Simulation summary

[SCAN] TaWS3Te [P3m1], N substituting for S (NS) (site 3 of 3), 16.7% N: density of states within about 0.4 eV of the Fermi energy = 0.293 states/eV per atom
[PBEsol] SnSi2Ge3 [P3m1], (11-20) surface, 8.1 Å film, hydrogen-capped: conduction band minimum below the vacuum level = 3.41 eV